At the PBE0-D3(BJ)//ωB97X-D3(BJ) level, the product complex of the gas-phase ligand exchange Ta(CH3)Cl4 + Al(CH3)3 → Ta(CH3)2Cl3 + Al(CH3)2Cl (singlet) (remark: not checked against measurements) shows an enthalpy at 298 K relative to the separated reactants of -92.8 kJ/mol. At the optB88-vdW//rev-vdW-DF2 level, the reaction Mo(Cp)* → Mo(cyclo[CCHCHCHCH])* + H* on Mo/Si-terminated tetragonal MoSi2(110) (remark: this method puts whole depositions too far uphill) shows a reaction energy (each species adsorbed separately) of 0.39 eV.